Calculated properties

compound	system	method	remark	avg. bond length (stretching bonds) [Å]
α-Al2O3(0001) (hydroxylated, bridging OH: 15.3 nm⁻²)	band of the C-C stretch of CH2 bonded to C and Si (mixed with the rock of CH3 bonded to C; the higher in wavenumber of 2 such; one mode per cell) at the reacting site after the step O-H* + Si(nPr)Cl3 → O-Si(nPr)Cl2* + HCl, slab model with a cell area of 1.4 nm²	PBEsol	the product may have lower forms	1.528
(-111) facet of monoclinic HfO2 hydroxylated to 2.3 terminal and 2.3 bridging OH sites per nm²	band of the Hf-O stretch of O bonded to Hf and Si (the higher in wavenumber of 2 such; one mode per cell) at the reacting site after the step O-H* + SiH3(NSi2H6) → O-SiH3* + disilazane, slab model with a cell area of 1.3 nm²	rev-vdW-DF2	the product may have lower forms	2.041
α-cristobalite SiO2(101) with 4.9 single silanols per nm²	band of the Mo-O stretch of O bonded to Mo (the higher in wavenumber of 2 such; one mode per cell) at the reacting site after the step O-SiMe3* + MoO2Cl2 → O-MoO2Cl* + SiMe3Cl (earlier: SiMe3(NMe2) binds at O-H and loses NMe2 as HNMe2), 1.6 nm² cell	PBEsol	the product may have lower forms	1.678
clean (110) surface of molybdenum	band of the Zn-C stretch of CH2 bonded to C and Zn (one mode per cell) at the reacting site after the step ZnEt2 → ZnEt* + Et*, slab model with a cell area of 1.1 nm²	rev-vdW-DF2	the product may have lower forms	1.985